## Sn2ZrPtS8, sheet
RPBE results
calculated band gap: 1.18 eV

## MoReSe4 [Cm], sheet, 2 layers
rev-vdW-DF2 results
work function: 4.28 eV